Simulation summary

Formula & System & Functional & Remark & ¹¹⁵In NQCC (C_Q) [MHz] & EFG asymmetry parameter η \\
\hline
low-density non-crystalline InGaZnO4 (mass density 5.24 g/cm³) & In atom (bonded to 5 O at 2.00 to 2.64 Å), defect-free, quenched sample 3 & DFT-r2SCAN & such values missed their lab check, which had only other elements; a learned potential made the glass & 357 & 0.65 \\